Computed values

Within MS-B86bl, an Ir-on-Si substitution in orthorhombic Si₂CN₄ (space group Aea2) (with 12.5% iridium) is found to have a net spin moment of the cell of 1 μB and a largest spin moment on one atom of 0.492 μB.
A Mn-on-Cu substitution in tetragonal intermetallic NbMo₄Pt₂Cu (space group P4̄m2) (site fraction 1/4) was studied in MACE-MPA-0 (machine-learned potential), where its substitution energy equals -0.50 eV.
Within DFT-r2SCAN, tetragonal palladium mercury arsenide Pd₅HgAs (space group P4/mmm) is found to have a density of states within about 0.4 eV of the Fermi level of 0.397 states/eV per atom.
Within DFT-HSE06, the (100) surface plane of monoclinic intermetallic Ti₂TaAl₉ (space group C2/m) (6.8 Å slab) (remark: doubtful: it includes the strain energy of another functional's geometry) is found to have a surface energy of 1.71 J/m2.
A Sb-on-Be substitution in wurtzite BeO (space group P6₃mc) (site fraction 1/24) was studied in DFT-PBEsol, where its net spin moment of the cell equals 0.999 μB and its largest spin moment on one atom equals 0.279 μB.
Within rSCAN, Sn substituting for Al in Ta3Al2C (space group P4132) (1 in 8) (remark: doubtful: it includes the strain energy of another functional's geometry) is found to have a substitution energy of 1.35 eV.
Within LAK, a H-on-O substitution (6-fold site) in trigonal barium strontium niobium oxide Ba₃SrNb₂O₉ (space group P3̄m1) (site fraction 1/18) (remark: doubtful: the moment doesn't fit the electron count, so bands are partly filled on this k-mesh) is found to have a net spin moment of the cell of 0.501 μB and a largest spin moment on one atom of 0.202 μB.
LaRh4Hg (space group F-43m) was studied in MACE-MPA-0 (machine-learned potential), where its shear modulus (Hill average) equals 36.26 GPa, its Young's modulus (Hill average) equals 99.42 GPa, its elastic constant C11 equals 169.7 GPa, its elastic constant C12 equals 107.7 GPa, its elastic constant C44 equals 40.30 GPa and its highest zone-centre vibration of the computed cell equals 223.5 cm⁻¹.
monoclinic intermetallic MoWTi₄Al₆ (space group Cm) was studied in DFT-r2SCAN, where its volume equals 15.6 Å³/atom.
Neutral interstitial F in rhombohedral ZnSnGe₂O₆ (space group R3) (supercell size: 40 atoms) was studied in r2SCAN-L, where its density of states within about 0.4 eV of the Fermi level equals 0.045 states/eV per atom.
Within AM05, the (112̄0) surface plane of rhombohedral titanium indium nitride Ti₂In₂N (space group R3̄m) (10.9 Å slab) is found to have a density of states within about 0.2 eV of the Fermi level of 0.601 states/eV per atom.
The (100) surface plane of orthorhombic Cu₂SiTe₃ (space group Imm2) (8.4 Å slab) was studied in vdW-DF3-opt1, where its density of states within about 0.2 eV of the Fermi level equals 0.195 states/eV per atom.
A Cd-on-Al substitution in tetragonal ordered In₀.₈Al₀.₂Sb (space group I4̄) (site fraction 1/4) was studied in DFT-r2SCAN, where its lattice constant a equals 10.26 Å, its lattice constant c equals 6.484 Å, its mean distance from the doped site to its 4 nearest neighbours equals 2.791 Å and its change in volume per atom equals 0.700 %.
Neutral antisite Sc on the Rh sublattice (14-fold site) in rhombohedral intermetallic Sc₃Rh₄Cu (space group R3̄m) (pure-element reservoirs, 32-atom supercell) was studied in DFT-HSE06 (remark: doubtful: it includes the strain energy of another functional's geometry), where its defect formation energy equals 2.18 eV.
Within r2SCAN+D3(BJ), a sheet of Ga4TeSeS2 (space group Pm) (3 layers) (remark: doubtful) is found to have an ionization energy of 5.10 eV.
Within DFT-PBEsol, Mg8LaSb6 (space group R-3) is found to have a density of states within about 0.4 eV of the Fermi level of 0.217 states/eV per atom.
A neutral Hf vacancy (site 2 of 2) in hexagonal yttrium hafnium nitride YHf₃N₄ (space group P6₃/mmc) (supercell size: 48 atoms) was studied in vdW-DF2, where its density of states within about 0.4 eV of the Fermi level equals 0.259 states/eV per atom.
Within DFT (LDA), Pd3Ni7 (space group P-6m2) (remark: doubtful: it includes the strain energy of another functional's geometry) is found to have an energy of formation of 0.13 eV/atom.
A Sn-on-Cd substitution in chalcopyrite CdGeAs₂ (site fraction 1/8) was studied in DFT-HSE06, where its calculated gap between filled and empty levels equals 0.000 eV.
The (100) surface plane of tetragonal intermetallic AgZnGa (space group I4mm) (12.1 Å slab) was studied in DFT-HSE06, where its work function equals 3.99 eV.
Within DFT-r2SCAN, Te substituting for Se in Sc4As3Se (space group Cmmm) (1 in 4) is found to have a lattice constant a of 7.780 Å, a lattice constant b of 11.00 Å, a lattice constant c of 3.884 Å, a mean distance from the doped site to its 6 nearest neighbours of 2.877 Å and a change in volume per atom of 1.489 %.
A neutral S vacancy (next to 1 Cd and 3 Zn) in monoclinic Zn₃Cd₂S₃Se₂ (space group Cm) (pure-element reservoirs, 30-atom supercell) was studied in vdW-DF3-opt2 (remark: doubtful: it includes the strain energy of another functional's geometry), where its defect formation energy equals 3.15 eV.
Within HSEsol, the (010) surface plane of orthorhombic magnesium mercury zinc sulfide MgHgZnS₃ (space group Imm2) (4.0 Å slab) is found to have an ionization energy of 6.52 eV.
Within rVV10, the (100) surface plane of tetragonal neptunium nickel germanide NpNi₂Ge₂ (space group I4/mmm) (8.0 Å slab) (remark: not the ground state) is found to have a work function of 4.25 eV.